Calculated properties

* MnSn (space group P6/mmm), double counting: fixed, bands: pbesol, kelvin: 600: PBEsol+DMFT at 600 K with a fixed double counting, paramagnetic PM-state E_gap (DMFT) 0.0 eV, long-time local moment from DMFT 2.84 μB, largest single-axis instantaneous local moment from dynamical mean-field theory 3.18 μB
* Mn3Co4Ge (space group I4/mmm): PBEsol+DMFT at 600 K with a fixed double counting, paramagnetic PM-state E_gap (DMFT) 0.0 eV, largest single-axis instantaneous local moment from dynamical mean-field theory 3.55 μB, largest PM-state long-lived site magnetic moment along one axis calculated with DMFT 3.36 μB
* orthorhombic MnAl6: PBEsol+DMFT at 600 K with a fixed double counting, paramagnetic PM-state E_gap (DMFT) 0.0 eV, DMFT mass enhancement 1.25, γ_DMFT per f.u. 5.8 mJ/(mol K²), instantaneous local moment (DFT+DMFT) 1.918 μB, long-time local moment from DMFT 0.28 μB; vs experiment: band gap = 0 eV (metallic, no gap)
* Sr2FeO3Br (space group P4/nmm), double counting: following, kelvin: 600: r2SCAN+DMFT at 600 K, paramagnetic PM-state E_gap (DMFT) 2.1 eV, largest PM-state long-lived site magnetic moment along one axis calculated with DMFT 4.64 μB, largest single-axis instantaneous local moment from dynamical mean-field theory 4.67 μB
* W2Si (space group I4/mcm): PBEsol+DMFT at 600 K with a fixed double counting, paramagnetic PM-state E_gap (DMFT) 0.0 eV, DMFT mass enhancement 1.09, γ_DMFT per f.u. 4.3 mJ/(mol K²), instantaneous local moment (DFT+DMFT) 1.726 μB, long-time local moment from DMFT 0.08 μB
* Sc2Ni3Ge5 (space group Cmc21): PBEsol+DMFT at 600 K with a fixed double counting, paramagnetic PM-state E_gap (DMFT) 0.0 eV, DMFT mass enhancement 1.09, γ_DMFT per f.u. 10.8 mJ/(mol K²), largest single-axis instantaneous local moment from dynamical mean-field theory 1.00 μB, largest PM-state long-lived site magnetic moment along one axis calculated with DMFT 0.05 μB
* ZrNiGa (space group P-62m): r2SCAN+DMFT at 600 K with a fixed double counting, paramagnetic PM-state E_gap (DMFT) 0.0 eV, DMFT mass enhancement 1.10, γ_DMFT per f.u. 2.3 mJ/(mol K²), largest single-axis instantaneous local moment from dynamical mean-field theory 1.03 μB, largest PM-state long-lived site magnetic moment along one axis calculated with DMFT 0.10 μB
* Ti2Fe4Al3 (space group P-3m1): r2SCAN+DMFT at 600 K with a fixed double counting, paramagnetic PM-state E_gap (DMFT) 0.0 eV, DMFT mass enhancement 1.40, γ_DMFT per f.u. 9.4 mJ/(mol K²), largest single-axis instantaneous local moment from dynamical mean-field theory 1.67 μB, largest PM-state long-lived site magnetic moment along one axis calculated with DMFT 0.20 μB
* NdNiRu (space group Imma): PBEsol+DMFT at 600 K with a fixed double counting, paramagnetic (remark: 4f levels left out; 4f moments left out) PM-state E_gap (DMFT) 0.0 eV, DMFT mass enhancement 1.28, γ_DMFT per f.u. 8.1 mJ/(mol K²), instantaneous local moment (DFT+DMFT) 1.528 μB, long-time local moment from DMFT 0.10 μB
* rhombohedral Y2Fe17: r2SCAN+DMFT at 600 K with a fixed double counting, paramagnetic PM-state E_gap (DMFT) 0.0 eV, largest single-axis instantaneous local moment from dynamical mean-field theory 2.35 μB, largest PM-state long-lived site magnetic moment along one axis calculated with DMFT 1.67 μB
* Ti3IrN (space group Imma): PBEsol+DMFT at 600 K with a fixed double counting, paramagnetic PM-state E_gap (DMFT) 0.0 eV, DMFT mass enhancement 1.14, γ_DMFT per f.u. 5.6 mJ/(mol K²), largest single-axis instantaneous local moment from dynamical mean-field theory 1.55 μB, largest PM-state long-lived site magnetic moment along one axis calculated with DMFT 0.10 μB
* Fe5Al6 (space group I4/mmm), double counting: fixed, kelvin: 600: r2SCAN+DMFT at 600 K with a fixed double counting, paramagnetic PM-state E_gap (DMFT) 0.0 eV
* kagome Fe3Sn2, u: 6.6, j: 1.0, double counting: fixed, bands: r2scan, kelvin: 600: r2SCAN+DMFT at 600 K with U = 6.6 eV, J = 1 eV and a fixed double counting, paramagnetic PM-state E_gap (DMFT) 0.0 eV, largest PM-state long-lived site magnetic moment along one axis calculated with DMFT 1.92 μB, largest single-axis instantaneous local moment from dynamical mean-field theory 2.424 μB
* TiCrC2 (space group R-3m), double counting: fixed, bands: r2scan, kelvin: 600: r2SCAN+DMFT at 600 K with a fixed double counting, paramagnetic PM-state E_gap (DMFT) 0.0 eV, DMFT mass enhancement 1.49, γ_DMFT per f.u. 6.4 mJ/(mol K²), largest PM-state long-lived site magnetic moment along one axis calculated with DMFT 0.54 μB, largest single-axis instantaneous local moment from dynamical mean-field theory 1.98 μB
* LaNiSb (space group P63/mmc): r2SCAN+DMFT at 600 K with a fixed double counting, paramagnetic PM-state E_gap (DMFT) 0.0 eV, DMFT mass enhancement 1.12, γ_DMFT per f.u. 2.7 mJ/(mol K²), largest single-axis instantaneous local moment from dynamical mean-field theory 0.94 μB, largest PM-state long-lived site magnetic moment along one axis calculated with DMFT 0.02 μB
* Fe3Al (space group Fm-3m), j: 1.0, double counting: fixed, bands: pbesol, kelvin: 600: PBEsol+DMFT at 600 K with J = 1 eV and a fixed double counting, paramagnetic PM-state E_gap (DMFT) 0.0 eV, largest PM-state long-lived site magnetic moment along one axis calculated with DMFT 2.45 μB, largest single-axis instantaneous local moment from dynamical mean-field theory 2.71 μB; vs experiment: Fe3Al (Fm-3m): band gap = 0 eV (metallic, no gap)
* Ni5In (space group P6/mmm): PBEsol+DMFT at 600 K with a fixed double counting, paramagnetic PM-state E_gap (DMFT) 0.0 eV, DMFT mass enhancement 1.86, γ_DMFT per f.u. 49.5 mJ/(mol K²), largest single-axis instantaneous local moment from dynamical mean-field theory 1.03 μB, largest PM-state long-lived site magnetic moment along one axis calculated with DMFT 0.28 μB
* BaV8O16 (space group P-1), double counting: fixed, bands: pbesol, kelvin: 600: PBEsol+DMFT at 600 K with a fixed double counting, paramagnetic PM-state E_gap (DMFT) 0.0 eV, largest PM-state long-lived site magnetic moment along one axis calculated with DMFT 1.71 μB, largest single-axis instantaneous local moment from dynamical mean-field theory 2.04 μB
* TmCoGa3 (space group Pnma): PBEsol+DMFT at 600 K with a fixed double counting, paramagnetic (remark: 4f levels left out; 4f moments left out) PM-state E_gap (DMFT) 0.0 eV, DMFT mass enhancement 1.20, γ_DMFT per f.u. 5.9 mJ/(mol K²), largest single-axis instantaneous local moment from dynamical mean-field theory 1.38 μB, largest PM-state long-lived site magnetic moment along one axis calculated with DMFT 0.10 μB
* FeCo3Al2 (space group P4/mmm): PBEsol+DMFT at 600 K with a fixed double counting, paramagnetic PM-state E_gap (DMFT) 0.0 eV, largest single-axis instantaneous local moment from dynamical mean-field theory 2.77 μB, largest PM-state long-lived site magnetic moment along one axis calculated with DMFT 2.50 μB
* Co2FeSi (space group Fm-3m), double counting: fixed, kelvin: 600: r2SCAN+DMFT at 600 K with a fixed double counting, paramagnetic PM-state E_gap (DMFT) 0.0 eV, largest PM-state long-lived site magnetic moment along one axis calculated with DMFT 2.50 μB, largest single-axis instantaneous local moment from dynamical mean-field theory 2.69 μB
* Ti6AuSb (space group Pm-3): PBEsol+DMFT at 600 K with a fixed double counting, paramagnetic PM-state E_gap (DMFT) 0.0 eV, DMFT mass enhancement 1.21, γ_DMFT per f.u. 16.8 mJ/(mol K²), instantaneous local moment (DFT+DMFT) 1.679 μB, long-time local moment from DMFT 0.16 μB
* La2Rh6B (space group Fm-3m): PBEsol+DMFT at 600 K with a fixed double counting, paramagnetic PM-state E_gap (DMFT) 0.0 eV, DMFT mass enhancement 1.21, γ_DMFT per f.u. 19.8 mJ/(mol K²), instantaneous local moment (DFT+DMFT) 1.244 μB, long-time local moment from DMFT 0.11 μB
* Mn5Ir (space group Cmmm), double counting: fixed, bands: r2scan, kelvin: 600: r2SCAN+DMFT at 600 K with a fixed double counting, paramagnetic PM-state E_gap (DMFT) 0.0 eV, largest PM-state long-lived site magnetic moment along one axis calculated with DMFT 2.82 μB, largest single-axis instantaneous local moment from dynamical mean-field theory 3.23 μB